binary-encounter-Bethe (BEB) theory on Hartree-Fock orbitals with an ωB97M-V threshold predicts that gaseous BMe2(CH2tBu) (name: dimethyl(neopentyl)borane) (remark: not checked against measurements) has a total electron-impact ionization cross section at 12 eV of 0.280 Å², a total electron-impact ionization cross section at 15 eV of 1.78 Å², a total electron-impact ionization cross section at 20 eV of 6.54 Å², a total electron-impact ionization cross section at 30 eV of 13.7 Å², a total electron-impact ionization cross section at 50 eV of 19.6 Å² and a total electron-impact ionization cross section at 70 eV of 20.9 Å².

binary-encounter-Bethe (BEB) theory on Hartree-Fock orbitals with an ωB97M-V threshold predicts that gaseous SiMe3Br (name: bromotrimethylsilane) (remark: not checked against measurements) has a total electron-impact ionization cross section at 12 eV of 0.658 Å², a total electron-impact ionization cross section at 15 eV of 2.30 Å², a total electron-impact ionization cross section at 20 eV of 6.16 Å², a total electron-impact ionization cross section at 30 eV of 11.4 Å², a total electron-impact ionization cross section at 50 eV of 15.3 Å² and a total electron-impact ionization cross section at 70 eV of 15.9 Å².

binary-encounter-Bethe (BEB) theory on Hartree-Fock orbitals with an ωB97M-V threshold predicts that gaseous RhHF2 (name: difluorohydridorhodium) (remark: not checked against measurements; Hartree-Fock's electronic state may differ from DFT's) has a total electron-impact ionization cross section at 12 eV of 0.0294 Å², a total electron-impact ionization cross section at 15 eV of 0.180 Å², a total electron-impact ionization cross section at 20 eV of 1.13 Å², a total electron-impact ionization cross section at 30 eV of 3.22 Å², a total electron-impact ionization cross section at 50 eV of 5.31 Å² and a total electron-impact ionization cross section at 70 eV of 6.14 Å².

binary-encounter-Bethe (BEB) theory on Hartree-Fock orbitals with an ωB97M-V threshold predicts that gaseous Si(OMe)3(O2CH) (name: (formato)trimethoxysilane) (remark: not checked against measurements) has a total electron-impact ionization cross section at 12 eV of 0.106 Å², a total electron-impact ionization cross section at 15 eV of 1.05 Å², a total electron-impact ionization cross section at 20 eV of 4.10 Å², a total electron-impact ionization cross section at 30 eV of 10.2 Å², a total electron-impact ionization cross section at 50 eV of 16.2 Å² and a total electron-impact ionization cross section at 70 eV of 18.3 Å².

binary-encounter-Bethe (BEB) theory on Hartree-Fock orbitals with an ωB97M-V threshold gives gaseous TaEtCl4 (name: tetrachloro(ethyl)tantalum) (remark: not checked against measurements; Hartree-Fock's electronic state may differ from DFT's) a total electron-impact ionization cross section at 12 eV of 0.208 Å², a total electron-impact ionization cross section at 15 eV of 1.85 Å², a total electron-impact ionization cross section at 20 eV of 6.95 Å², a total electron-impact ionization cross section at 30 eV of 13.9 Å², a total electron-impact ionization cross section at 50 eV of 19.7 Å² and a total electron-impact ionization cross section at 70 eV of 20.8 Å².

binary-encounter-Bethe (BEB) theory on Hartree-Fock orbitals with an ωB97M-V threshold predicts that gaseous GeBr4 (name: germanium tetrabromide) (remark: not checked against measurements) has a total electron-impact ionization cross section at 12 eV of 0.468 Å², a total electron-impact ionization cross section at 15 eV of 3.23 Å², a total electron-impact ionization cross section at 20 eV of 8.09 Å², a total electron-impact ionization cross section at 30 eV of 13.8 Å², a total electron-impact ionization cross section at 50 eV of 17.7 Å² and a total electron-impact ionization cross section at 70 eV of 18.0 Å².

binary-encounter-Bethe (BEB) theory on Hartree-Fock orbitals with an ωB97M-V threshold predicts that gaseous BHBr2 (name: dibromoborane) (remark: not checked against measurements) has a total electron-impact ionization cross section at 12 eV of 0.256 Å², a total electron-impact ionization cross section at 15 eV of 1.65 Å², a total electron-impact ionization cross section at 20 eV of 4.19 Å², a total electron-impact ionization cross section at 30 eV of 7.34 Å², a total electron-impact ionization cross section at 50 eV of 9.55 Å² and a total electron-impact ionization cross section at 70 eV of 9.75 Å².

binary-encounter-Bethe (BEB) theory on Hartree-Fock orbitals with an ωB97M-V threshold predicts that gaseous SiHClBr2 (name: dibromochlorosilane) (remark: not checked against measurements) has a total electron-impact ionization cross section at 12 eV of 0.163 Å², a total electron-impact ionization cross section at 15 eV of 1.85 Å², a total electron-impact ionization cross section at 20 eV of 5.39 Å², a total electron-impact ionization cross section at 30 eV of 9.86 Å², a total electron-impact ionization cross section at 50 eV of 13.1 Å² and a total electron-impact ionization cross section at 70 eV of 13.5 Å².

binary-encounter-Bethe (BEB) theory on Hartree-Fock orbitals with an ωB97M-V threshold predicts that gaseous FeOCl2 (name: dichlorooxoiron) (remark: not checked against measurements; its ionization threshold is unsure; Hartree-Fock's electronic state may differ from DFT's) has a total electron-impact ionization cross section at 12 eV of 0.0393 Å², a total electron-impact ionization cross section at 15 eV of 0.756 Å², a total electron-impact ionization cross section at 20 eV of 2.93 Å², a total electron-impact ionization cross section at 30 eV of 5.97 Å², a total electron-impact ionization cross section at 50 eV of 8.73 Å² and a total electron-impact ionization cross section at 70 eV of 9.45 Å².

binary-encounter-Bethe (BEB) theory on Hartree-Fock orbitals with an ωB97M-V threshold predicts that gaseous As(O)H2 (name: dihydridooxoarsenic) (remark: not checked against measurements; its ionization threshold is unsure) has a total electron-impact ionization cross section at 12 eV of 0.266 Å², a total electron-impact ionization cross section at 15 eV of 0.844 Å², a total electron-impact ionization cross section at 20 eV of 2.02 Å², a total electron-impact ionization cross section at 30 eV of 3.76 Å², a total electron-impact ionization cross section at 50 eV of 5.15 Å² and a total electron-impact ionization cross section at 70 eV of 5.44 Å².

binary-encounter-Bethe (BEB) theory on Hartree-Fock orbitals with an ωB97M-V threshold gives gaseous PH3 (name: phosphine) (remark: not checked against measurements) a total electron-impact ionization cross section at 12 eV of 0.253 Å², a total electron-impact ionization cross section at 15 eV of 0.863 Å², a total electron-impact ionization cross section at 20 eV of 2.17 Å², a total electron-impact ionization cross section at 30 eV of 3.76 Å², a total electron-impact ionization cross section at 50 eV of 4.79 Å² and a total electron-impact ionization cross section at 70 eV of 4.82 Å².

binary-encounter-Bethe (BEB) theory on Hartree-Fock orbitals with an ωB97M-V threshold predicts that gaseous NbCl5 (name: niobium pentachloride) (remark: not checked against measurements; Hartree-Fock's electronic state may differ from DFT's) has a total electron-impact ionization cross section at 12 eV of 0.150 Å², a total electron-impact ionization cross section at 15 eV of 1.61 Å², a total electron-impact ionization cross section at 20 eV of 6.17 Å², a total electron-impact ionization cross section at 30 eV of 12.3 Å², a total electron-impact ionization cross section at 50 eV of 17.3 Å² and a total electron-impact ionization cross section at 70 eV of 18.3 Å².

binary-encounter-Bethe (BEB) theory on Hartree-Fock orbitals with an ωB97M-V threshold gives gaseous TiF4(PH3) (name: tetrafluoro(phosphine)titanium) (remark: not checked against measurements; Hartree-Fock's electronic state may differ from DFT's) a total electron-impact ionization cross section at 12 eV of 0.0687 Å², a total electron-impact ionization cross section at 15 eV of 0.407 Å², a total electron-impact ionization cross section at 20 eV of 1.75 Å², a total electron-impact ionization cross section at 30 eV of 5.16 Å², a total electron-impact ionization cross section at 50 eV of 8.51 Å² and a total electron-impact ionization cross section at 70 eV of 9.77 Å².

binary-encounter-Bethe (BEB) theory on Hartree-Fock orbitals with an ωB97M-V threshold gives gaseous ReO3 (name: rhenium trioxide) (remark: not checked against measurements; its ionization threshold is unsure; Hartree-Fock's electronic state may differ from DFT's) a total electron-impact ionization cross section at 12 eV of 0.0274 Å², a total electron-impact ionization cross section at 15 eV of 0.235 Å², a total electron-impact ionization cross section at 20 eV of 1.39 Å², a total electron-impact ionization cross section at 30 eV of 3.73 Å², a total electron-impact ionization cross section at 50 eV of 6.05 Å² and a total electron-impact ionization cross section at 70 eV of 6.91 Å².

binary-encounter-Bethe (BEB) theory on Hartree-Fock orbitals with an ωB97M-V threshold gives gaseous GaCl2(NSi2H6) (name: dichloro(disilylamido)gallium) (remark: not checked against measurements) a total electron-impact ionization cross section at 12 eV of 0.254 Å², a total electron-impact ionization cross section at 15 eV of 1.88 Å², a total electron-impact ionization cross section at 20 eV of 6.30 Å², a total electron-impact ionization cross section at 30 eV of 12.4 Å², a total electron-impact ionization cross section at 50 eV of 17.0 Å² and a total electron-impact ionization cross section at 70 eV of 17.8 Å².

binary-encounter-Bethe (BEB) theory on Hartree-Fock orbitals with an ωB97M-V threshold gives gaseous WFCl5 (name: pentachlorofluorotungsten) (remark: not checked against measurements; Hartree-Fock's electronic state may differ from DFT's) a total electron-impact ionization cross section at 12 eV of 0.0655 Å², a total electron-impact ionization cross section at 15 eV of 1.34 Å², a total electron-impact ionization cross section at 20 eV of 5.47 Å², a total electron-impact ionization cross section at 30 eV of 11.8 Å², a total electron-impact ionization cross section at 50 eV of 17.2 Å² and a total electron-impact ionization cross section at 70 eV of 18.5 Å².